At the ωB97X-D3(BJ) level, gaseous Sc(SMe)3 (name: tris(methanethiolato)scandium) shows a center-to-ligand d_min(Sc–S) of 2.350 angstrom, a max. central atom-ligand distance d(Sc-S) of 2.383 angstrom, a minimum S-Sc-S angle of 116 ° and a largest angle subtended at Sc by two S atoms of 124 °.